Calculated properties

Au_2/W<sub>2</sub>N(001), tetragonal β-Mo<sub>2</sub>N prototype, unterminated, lowest-energy flat-lying configuration by DFT (PBEsol) (remark: the surface is metastable, as it has a lower form) -> min. d(Au–Au), intracluster 2.70 Å, nearest-neighbor distance to a surface W atom 2.69 Å, net Bader charge of the cluster -0.82 e, sum of the Hirshfeld spin moments of the cluster atoms 0.0 μB, cluster adhesion energy referenced to the unrelaxed gas-phase cluster in its supported shape (positive means bound) 4.74 eV
Au_2 on clean W-terminated WC(0001), lowest-energy flat-lying configuration by r2SCAN+rVV10 -> min. d(Au–Au), intracluster 2.91 Å, nearest-neighbor distance to a surface W atom 2.68 Å, net Bader charge of the cluster -1.05 e, sum of the Hirshfeld spin moments of the cluster atoms 0.0 μB, cluster adhesion energy referenced to the unrelaxed gas-phase cluster in its supported shape (positive means bound) 6.41 eV
a 6-atom Au cluster on Ir(111), lowest flat-lying form by r2SCAN+rVV10 -> min. d(Au–Au), intracluster 2.76 Å, nearest-neighbor distance to a surface Ir atom 2.72 Å, net Bader charge of the cluster -0.45 e, sum of the Hirshfeld spin moments of the cluster atoms 0.0 μB, cluster adhesion energy referenced to the unrelaxed gas-phase cluster in its supported shape (positive means bound) 10.05 eV
m-HfO<sub>2</sub>(-111)-supported Au_6 cluster (bare support), lowest-energy flat-lying configuration by r2SCAN+rVV10 (remark: the flat form isn't level) -> min. d(Au–Au), intracluster 2.53 Å, nearest-neighbor distance to a surface O atom 2.12 Å, net Bader charge of the cluster -0.24 e, sum of the Hirshfeld spin moments of the cluster atoms 0.0 μB, cluster adhesion energy referenced to the unrelaxed gas-phase cluster in its supported shape (positive means bound) 4.49 eV
a 5-atom Au cluster on bare cubic TaN(100), distorted, lowest flat-lying form by DFT (PBEsol) (remark: the thin slab's layers came apart, and that gain counts as binding; a soft, vacancy-free slab, unlike the real crystal) -> min. d(Au–Au), intracluster 2.83 Å, nearest-neighbor distance to a surface Ta atom 2.61 Å, net Bader charge of the cluster -2.21 e, sum of the Hirshfeld spin moments of the cluster atoms 0.0 μB, cluster adhesion energy referenced to the unrelaxed gas-phase cluster in its supported shape (positive means bound) 8.71 eV
Au_2/ML-MoS<sub>2</sub> (ML = monolayer), lowest-energy flat-lying configuration by r2SCAN+rVV10 -> min. d(Au–Au), intracluster 2.55 Å, nearest-neighbor distance to a surface S atom 2.50 Å, net Bader charge of the cluster 0.05 e, sum of the Hirshfeld spin moments of the cluster atoms 0.0 μB, cluster adhesion energy referenced to the unrelaxed gas-phase cluster in its supported shape (positive means bound) 1.16 eV
Au_5 on clean Ti-terminated TiN(111), lowest-energy flat-lying configuration by DFT (PBEsol) (remark: includes a change of the slab's own moment; the slab's magnetism may be an artefact) -> min. d(Au–Au), intracluster 2.94 Å, nearest-neighbor distance to a surface Ti atom 2.64 Å, net Bader charge of the cluster -3.70 e, sum of the Hirshfeld spin moments of the cluster atoms 0.0 μB, cluster adhesion energy referenced to the unrelaxed gas-phase cluster in its supported shape (positive means bound) 15.05 eV
5-atom Au cluster on Ru(0001), with a full layer of H in fcc hollows, lowest-energy flat-lying configuration by r2SCAN+rVV10 (remark: the flat form isn't level) -> min. d(Au–Au), intracluster 2.72 Å, nearest-neighbor distance to a surface H atom 1.88 Å, net Bader charge of the cluster -0.27 e, sum of the Hirshfeld spin moments of the cluster atoms 0.0 μB, cluster adhesion energy referenced to the unrelaxed gas-phase cluster in its supported shape (positive means bound) 5.53 eV
a 5-atom Au cluster on hydroxylated α-Al2O3(0001), with 15.3 bridging OH per nm², lowest heaped or upright form by r2SCAN+rVV10 -> min. d(Au–Au), intracluster 2.59 Å, nearest-neighbor distance to a surface O atom 2.18 Å, net Bader charge of the cluster -0.23 e, sum of the Hirshfeld spin moments of the cluster atoms 1.0 μB, cluster adhesion energy referenced to the unrelaxed gas-phase cluster in its supported shape (positive means bound) 2.51 eV
Cu(111)-supported Au3 cluster, lowest in energy among the heaped or upright isomers by r2SCAN+rVV10 -> min. d(Au–Au), intracluster 2.61 Å, nearest-neighbor distance to a surface Cu atom 2.48 Å, net Bader charge of the cluster -0.64 e, sum of the Hirshfeld spin moments of the cluster atoms 0.0 μB, cluster adhesion energy referenced to the unrelaxed gas-phase cluster in its supported shape (positive means bound) 5.85 eV
Au3 cluster adsorbed on clean MgO(100), lowest-energy flat-lying configuration by r2SCAN+rVV10 (remark: the program warned about an electronic state; the flat form isn't level) -> min. d(Au–Au), intracluster 2.58 Å, nearest-neighbor distance to a surface O atom 2.34 Å, net Bader charge of the cluster -0.50 e, sum of the Hirshfeld spin moments of the cluster atoms 0.8 μB, cluster adhesion energy referenced to the unrelaxed gas-phase cluster in its supported shape (positive means bound) 2.28 eV
Au_4 on Si(111):CH<sub>3</sub>, one CH<sub>3</sub> per outermost Si atom, lowest in energy among the heaped or upright isomers by r2SCAN+rVV10 (remark: may include a change of the surface itself) -> min. d(Au–Au), intracluster 2.50 Å, nearest-neighbor distance to a surface H atom 2.01 Å, net Bader charge of the cluster -0.16 e, sum of the Hirshfeld spin moments of the cluster atoms 0.0 μB, cluster adhesion energy referenced to the unrelaxed gas-phase cluster in its supported shape (positive means bound) 1.31 eV
a 5-atom Au cluster on Mo(110), lowest heaped or upright form by r2SCAN+rVV10 -> min. d(Au–Au), intracluster 2.68 Å, nearest-neighbor distance to a surface Mo atom 2.68 Å, net Bader charge of the cluster -2.12 e, sum of the Hirshfeld spin moments of the cluster atoms 0.0 μB, cluster adhesion energy referenced to the unrelaxed gas-phase cluster in its supported shape (positive means bound) 12.76 eV
Au_6/ML-WS<sub>2</sub> (ML = monolayer), lowest in energy among the heaped or upright isomers by r2SCAN+rVV10 -> min. d(Au–Au), intracluster 2.59 Å, nearest-neighbor distance to a surface S atom 2.37 Å, net Bader charge of the cluster -0.08 e, sum of the Hirshfeld spin moments of the cluster atoms 0.0 μB, cluster adhesion energy referenced to the unrelaxed gas-phase cluster in its supported shape (positive means bound) 2.13 eV
a 6-atom Au cluster on graphene, lowest flat-lying form by r2SCAN+rVV10 -> min. d(Au–Au), intracluster 2.60 Å, nearest-neighbor distance to a surface C atom 3.32 Å, net Bader charge of the cluster 0.00 e, sum of the Hirshfeld spin moments of the cluster atoms 0.0 μB, cluster adhesion energy referenced to the unrelaxed gas-phase cluster in its supported shape (positive means bound) 1.19 eV
Pt(111)-supported Au4 cluster, lowest-energy flat-lying configuration by r2SCAN+rVV10 (remark: the program warned about an electronic state) -> min. d(Au–Au), intracluster 2.78 Å, nearest-neighbor distance to a surface Pt atom 2.69 Å, net Bader charge of the cluster 0.01 e, sum of the Hirshfeld spin moments of the cluster atoms 0.0 μB, cluster adhesion energy referenced to the unrelaxed gas-phase cluster in its supported shape (positive means bound) 7.90 eV